| Formula | Space group | System | Theory | Remark | Result | observed |
|---|---|---|---|---|---|---|
| PtSSe | C2/m | 2D sheet, 3 ML | HSE06+D3 | doubtful: the k-mesh, or the interpolation on it, may be too coarse | energy of cleavage 0.4 J m-2 | - |
| Zn8SeTe7 | Pmm2 | - | HSE06 | - | absorption edge at α = 10 μm⁻¹ 3.231 eV; reflectivity at 589 nm 24.38 %; real part of the complex refractive index at 589 nm 2.951; real part of the complex refractive index at 193 nm 1.638 | - |
| PdNiY2As2 | Pmc21 | - | r2SCAN | doubtful: the cell and its end members may not have kept one structure | enthalpy of mixing ΔH_mix from the Pnma end members YPdAs and YNiAs 16.34 meV per atom | - |
| AuZn4P7 | P1 | pair in the close arrangement | BEEF-vdW | doubtful: it includes the strain energy of another functional's geometry | E_int of the pair (< 0 for attraction) -0.542 eV | - |
| hexagonal diamond Si | P63/mmc | (10-11) surface, 13.2 Å film, hydrogen-capped | HSE06 | - | theoretical minimum direct band gap 1.606 eV; excess energy per unit surface area vs. the bulk and free H2 molecules 0.275 J m-2 | bulk Si (Fd-3m): smallest direct gap 3.4 eV (300 K) |
| Bi4SnCa2 | I4/mmm | neutral Ca vacancy, supercell size: 28 atoms, reference: pure elements | r2SCAN | doubtful | E_f 2.4 eV | - |
| HgNa2K2As2 (11-20) | R-3m | 10.6 Å thick film | TM | - | ionisation energy 3.2 eV | - |
| Al2Ga5PAs6 | I-4m2 | Sb incorporated on the As sublattice (site 2 of 3), 1 in every 12 substituted | SOGGA | doubtful: it includes the strain energy of another functional's geometry | ΔE_sub 0.6 eV | - |
| Hf2S3Se | Pm | 2D sheet, 1L | r²SCAN+D3(BJ) | - | energy of cleavage 0.3 J m-2 | - |
| NiV2Ta | Ama2 | - | PET-OMat-S (machine-learned potential) | - | B0 184 GPa | - |
| SnPtSc | - | thin film exposing the (110) face, around 9 angstroms thick, outermost platinum swapped out for gold | rMS-RPBEl | - | density of states N(E) averaged over approximately EF ± 0.2 eV 0.855 states/eV per atom | - |
| Ir2ZrCa (110) | P4/mmm | 6.8 Å thick film | LDA | - | work function φ 3.6 eV | - |
| D011 nickel trialuminide | - | Cd incorporated on the Al sublattice (3-fold site), 1 in every 24 substituted | HSE06 | - | density of states N(E) averaged over approximately EF ± 0.4 eV 0.246 states/eV per atom | - |
| lanthanum iodide | Cmcm | 2D sheet, 1L | rVV10 | - | ionisation energy 6.1 eV | - |
| Ga6InP3As4 | P1 | - | r2SCAN | - | a 3.979 angstrom; length of lattice vector b 6.900 angstrom; lattice parameter c 11.97 angstrom | - |
| Sn7MgO8 | Amm2 | - | LDA | doubtful: it includes the strain energy of another functional's geometry | ΔHf -1.6 eV per atom | - |
| AuPd3V4Ti8 | Cm | - | PBEsol | - | atomic volume 15 Å3/atom | - |
| Bi2In6Ti15As | Fmmm | - | PET-OMAD-S (machine-learned potential) | - | transverse wave speed cT in a polycrystalline solid 2.379 km s⁻¹; elastic Debye temperature θD 304.0 K | - |
| CrBO4 | I-4 | (100) surface, 4.6 Å film | PBEsol+U | - | highest spin moment of any atom 1.291 μB | - |
| AgCsTeCl6 | P312 | - | PBEsol | - | a 6.926 angstrom; lattice parameter c 7.496 angstrom; mass density 3.098 g/cc; mean nearest-neighbour distance 2.672 angstrom; min. internuclear distance 2.556 angstrom | - |
| Mo2NbTaAs8 | Pm | - | PBEsol | - | atomic volume 17 Å3/atom | - |
| ScAg3As2O8 | C2/m | S substituting for O (site 1 of 3), 1 in 16 | r2SCAN | - | ΔE_sub 2.8 eV | - |
| In2BaSb | P4mm | Ge incorporated on the In sublattice, 1 in every 16 substituted | r2SCAN | - | density of states N(E) averaged over approximately EF ± 0.4 eV 0.304 states/eV per atom | - |
| Bi2SSeTe | Pm | - | r²SCAN+D3(BJ) | - | atomic volume 30 Å3/atom | - |